compound, space group, system, method, remark, formation energy [eV]
IrYGe, "Pnma, No. 62", "neutral germanium vacancy, 24-atom supercell, referenced to the pure elements", r2SCAN+SOC, doubtful: it includes the strain energy of another functional's geometry, 2.94
ordered Ge1.25Si1.75C, "P1, No. 1", "neutral germanium vacancy (site 1 of 5), 32-atom supercell, referenced to the pure elements", r2SCAN, doubtful: a label or description may not fit the structure that was computed, 0.61
Ga2RaSiSe6, "P1, No. 1", "neutral selenium vacancy (site 3 of 6), 30-atom supercell, referenced to the pure elements", PET-MAD-S 1.6+D3(BJ) (machine-learned potential), -, 2.26
Ni2Fe, "P-62m, No. 189", "neutral iron vacancy (site 2 of 2), 27-atom cell, Fe-rich growth conditions", MACE-MPA-0 (machine-learned potential), -, 1.10
Zr3NO, R-3, "neutral Zr vacancy, 30-atom cell, from the pure elements", PBEsol, -, 3.38
Ag5Pt, "P4/mmm, No. 123", "neutral silver vacancy (site 2 of 3), 24-atom cell, Pt-rich growth conditions", r2SCAN, -, 0.80
Cs4HCl2Br, "P2/m, No. 10", "neutral cesium vacancy (next to 1 Br, 3 Cl and 2 H), 32-atom supercell, referenced to the pure elements", PET-OMat-S (machine-learned potential), -, 2.21
Zr2Y3CaN6, "C2/m, No. 12", "neutral nitrogen vacancy (next to 1 Ca, 3 Y and 2 Zr), 36-atom supercell, referenced to the pure elements", PET-OMAD-S (machine-learned potential), -, 4.08
Ga9In2Mg, "P4/mmm, No. 123", "neutral indium-on-gallium antisite (site 1 of 4), 24-atom supercell, referenced to the pure elements", r2SCAN, doubtful: it relaxed to a cell whose proportions differ from the given one's by over 8%, 0.32
Al3Ga3In2Sb8, "P1, No. 1", "neutral indium vacancy (site 1 of 2), 32-atom supercell, referenced to the pure elements", LDA, doubtful: it includes the strain energy of another functional's geometry, 2.41
YSc7, Fm-3m, "neutral O interstitial, 32-atom cell, Y-rich", PBEsol, -, -6.13
AgUCsSe3, "Cmcm, No. 63", "neutral uranium vacancy, 36-atom supercell, referenced to the pure elements", HSE06, doubtful: it includes the strain energy of another functional's geometry, 7.11
PdRh5Se8, "I-4m2, No. 119", "neutral selenium-on-rhodium antisite (6-fold site), 28-atom supercell, referenced to the pure elements", PBEsol, -, 1.64
SnPt5Sb, "P4/mmm, No. 123", "neutral platinum vacancy (10-fold site), 28-atom supercell, referenced to the pure elements", MACE-MPA-0 (machine-learned potential), -, 0.72
NiCo3Fe4B4, "Amm2, No. 38", "neutral boron vacancy, 36-atom supercell, referenced to the pure elements", r2SCAN+rVV10, doubtful: it includes the strain energy of another functional's geometry, 1.33
SnGe13, "Imm2, No. 44", "neutral germanium vacancy (site 2 of 7), 28-atom cell, Ge-rich growth conditions", PET-OMAD-S (machine-learned potential), -, 1.53
ordered Sr0.5Ca0.5Ga2, "F-43m, No. 216", "neutral calcium vacancy, 48-atom supercell, referenced to the pure elements", HSE06, doubtful: it includes the strain energy of another functional's geometry, 1.40
Rh7Ir, "Fm-3m, No. 225", "neutral iridium vacancy, 32-atom cell, Rh-rich growth conditions", PBEsol, -, 1.84
SnGaAg2Se4, "I-4, No. 82", "neutral silver vacancy (site 2 of 2), 40-atom supercell, referenced to the pure elements", r2SCAN+D3(BJ), -, -0.53
Ba2TiRuO6, I4/mmm, "neutral O interstitial, 30-atom cell, from the pure elements", r2SCAN, -, 2.24
PtRh2LaB, "P4/mmm, No. 123", "neutral platinum vacancy, 30-atom supercell, referenced to the pure elements", r2SCAN+SOC, doubtful: it includes the strain energy of another functional's geometry, 1.05
Al2Zn3Ag2, "C2/m, No. 12", "neutral zinc-on-silver antisite, 28-atom supercell, referenced to the pure elements", HSE06, doubtful: it includes the strain energy of another functional's geometry, 0.09
MgZn5S5Se, Cm, "neutral Mg-on-Zn antisite (site 3 of 5), 36-atom cell, from the pure elements", MACE-MPA-0 (machine-learned potential), -, -1.11
V2Fe3Ge, P63/mmc, "neutral V vacancy, 36-atom cell, from the pure elements", PBEsol, doubtful, 2.98